Formula; Space group; Method; Mean atomic volume [Å^3/atom]
Ca₅Ag₁₂CdTe₁₂; P-31m, trigonal; HSEsol; 26.3